| formula | symmetry | method | average DOS within approximately ±0.4 eV of the Fermi level [states/eV per atom] |
|---|---|---|---|
| trigonal Al3CuPd2La3 | P31m | HSEsol | 0.431 |